Task: estimate the r2SCAN+rVV10 result for the reaction C2H3O2* → CH3* + CO2 at a full inhibitor layer of acetic acid (bound by AcOH → C2H3O2* + ½ H2; 7.6 per nm²) on bare Ru(0001) (1.57 nm² cell) (remark: other bonds change too).
Answer: interatomic C–C distance at the TS for a bond that breaks 2.22 angstrom, shorter of the two scissile oxygen–ruthenium bond distances at the transition state 2.14 angstrom, longer of the two scissile O–Ru bond lengths in the TS geometry 2.14 angstrom, lower bound on the imaginary frequency of the transition state 344 1/cm and ZPE correction to E$_{a}$ -0.08 eV

Task: estimate the PBE0-D3(BJ)//ωB97X-D3(BJ) result for gas-phase MoSCl$_{4}$ fragmenting into MoCl$_{4}$ and atomic sulfur (remark: not checked against measurements).
Answer: bond dissociation energy (BDE) at 0 K 2.70 eV

Task: estimate the DFT (r2SCAN) result for an O atom (bonded to 1 In, 1 Ga and 1 Zn; 2.50 Å from the defect) at interstitial H (charge -1; as H on metal; nearest metals In at 1.8 Å, Zn at 2.0 Å, In at 2.8 Å, Ga at 2.9 Å and Zn at 3.2 Å) in amorphous In-Ga-Zn-O (In:Ga:Zn = 1:3:2) (remark: such values missed their lab check; a learned potential made the glass; usually not the lowest form at this charge).
Answer: ¹⁷O quadrupole coupling constant (C_Q) 5.56 MHz and η (EFG) 0.60

Q: What does CCSD(T)//PBE0-D3(BJ) give for the gas-phase reaction IrBr3 + NH3 → IrBr2(NH2) + HBr (remark: not checked against measurements; a ground state's spin is unsure; the program warned about an electronic state; the products need a change of spin; the barrier from the reactants' complex may be much higher)?
A: The one-step barrier height in enthalpy at 298 K with respect to the free reactants is -3.7 kJ/mol.

Task: estimate the r2SCAN+rVV10 result for Pca2₁ HfO$_{2}$ ((001) film at +2% in-plane biaxial strain, single-domain switching, cross-plane oxygen motion through Pbcm) (remark: not checked against measurements).
Answer: ferroelectric switching energy barrier 169.7 meV per formula unit and spontaneous polarisation along c, taken as half the switched charge 70.9 μC cm⁻²

Q: What does ωB97M-V//r2SCAN+rVV10 give for the reaction HfCl4 → HfCl3* + Cl* (dissociative adsorption) on bare GaN(10-10) (0.99 nm² cell) (remark: r2SCAN+rVV10 missed its lab check on barriers)?
A: The energy barrier measured from the adsorbed state is 0.32 eV, the ΔE‡ measured from the infinitely separated reactants is -3.84 eV and the barrier for the reverse reaction is 0.03 eV.

Q: What does CCSD(T)//ωB97X-D3(BJ) give for dissociative electron attachment to gas-phase BHF yielding H⁻ and BF (remark: not checked against measurements)?
A: The thermochemical threshold E$_{th}$(0 K) is 1.23 eV.

Task: estimate the r2SCAN+rVV10 result for monoclinic (P21/c) ZrO2 with S on 6.25% of the anion sites (stress-free, Zr32O60S4 cell).
Answer: mean static dielectric constant at fixed strain 22.2, lowest principal static dielectric constant at constant strain 18.6, intermediate principal static κ at fixed strain 23.0 and ε$_{max}$^S (static, largest principal value) 25.1

Q: What does HSE06 (partly with r2SCAN force constants) + T-matrix and Boltzmann transport give for the indium monovacancy (V_In) in rhombohedral indium gallium zinc oxide (ZnInGaO$_{4}$) (#160) (ordered host, 1×10²⁰ defects per cm³ in charge state -3, excluding free-carrier scattering) (remark: the same calculation in r2SCAN missed its lab check on dopants that give free carriers; the defect's scattering is probably a little low; the real, disordered material conducts heat much less well; a lower structure may have been missed; this charge state may not be the stable one)?
A: The phonon thermal conductivity normal to the c-axis at room temperature is 18.3 W/(m·K) and the κ$_{L}$ ∥ c at room temperature is 15.0 W/(m·K).

Task: estimate the DFT (r2SCAN) result for paired Ni and Si vacancies in cubic trinickel silicide (Ni$_{3}$Si) (#221) (remark: not checked against measurements; uses lower magnetic states in which it wasn't relaxed).
Answer: binding energy of the complex (> 0 is attractive) for Si vacancy and Ni vacancy 0.02 eV

Q: What does ωB97M-V//ωB97X-D3(BJ) give for bond cleavage in gaseous TaO$_{2}$Cl⁻ yielding TaOCl⁻ and a neutral O atom (remark: not checked against measurements)?
A: The energy of dissociation at 0 K is 7.73 eV.

Q: What does HSE06 (partly with r2SCAN force constants) + T-matrix and Boltzmann transport give for Sn replacing B (Sn$_{B}$) in zinc-blende boron phosphide (1×10²⁰ cm⁻³ of defects in the +1 charge state, neglecting phonon-carrier scattering) (remark: the same calculation in r2SCAN missed its lab check on dopants that give free carriers; from a small supercell, whose images affect the defect strongly)?
A: The phonon thermal conductivity at 200 K is 214 W/(m·K), the phonon thermal conductivity at 400 K is 121 W/(m·K) and the phonon thermal conductivity at 600 K is 90.6 W/(m·K).

Task: estimate the hybrid DFT (HSE06) result for an oxygen divacancy (Vac$_{O}$–Vac$_{O}$) in sinoite (disilicon dinitride oxide) (charge -1, spin 1/2, about Cs symmetry, nucleus: N with 3 Si at 1.72 to 1.83 Å, 1.83 Å from the atom with the most spin, mean of 2 alike).
Answer: principal component of A(¹⁴N) with the smallest absolute value 15.2 MHz, ¹⁴N A-tensor eigenvalue of intermediate magnitude 15.4 MHz, largest-magnitude principal value of the ¹⁴N hyperfine tensor 17.8 MHz and core-polarization contribution to the ¹⁴N isotropic hyperfine coupling constant -0.50 MHz

Task: estimate the harmonic transition-state theory on RPBE//rev-vdW-DF2 result for the reaction Cu(CH3)* + H* → Cu* + CH4* on Al-terminated θ-CuAl2(001) (remark: the surface itself rearranges; the saddle is only one stage's, and another may be higher; DFT didn't follow the whole path).
Answer: log10 of the reverse rate coefficient in s⁻¹ per surface site at 300 °C, for unit coverages of the reacting species 2.0

Q: What does r2SCAN+rVV10 give for a surface Al atom (bonded to 3 O, and to O of the adsorbate; 0.5 Å above the adsorbate-free surface's top heavy atom) beside intact adsorbed CF3COOH on clean α-Al$_{2}$O$_{3}$(0001) slab (at a coverage of 0.73/nm²) (remark: at best metastable, as a reacted form is lower; a bond of the surface opens)?
A: The smallest bonded Al–O distance is 1.70 angstrom, the length of the longest aluminum–oxygen bond is 1.87 angstrom and the bond length between surface Al and adsorbate O is 1.77 angstrom.

Q: What does PBEsol on r2SCAN+rVV10 geometries give for the 180° domain wall on (10-10) in wurtzite Al0.833Y0.083B0.083N (the zigzag inversion boundary IDB*, one random arrangement of 216 sites) (remark: not checked against measurements; the walls aren't all flat)?
A: The domain wall energy is 233 mJ/m² and the mean DW migration barrier, planar wall, per step is 491 mJ/m².